Calculated properties

r2SCAN+rVV10 predicts that L12 CdPt₃ has a bulk modulus of 221 GPa.
GGA-PBEsol predicts that Sb2POI in P4/nmm has a volume of 26 Å³/atom.
PBE+D3(BJ) gives NbS₂Cl₂ in C2/m, #12 (-2.4% uniaxial deformation along [100]) (remark: doubtful) a hole mass (harmonic mean over directions) of 2.186 m_e.
GGA-PBEsol predicts that Cu2S in P43212 (-1% uniaxial strain along [110]) has a lowest optical phonon at the zone centre (negative if imaginary) of 52.27 cm⁻¹.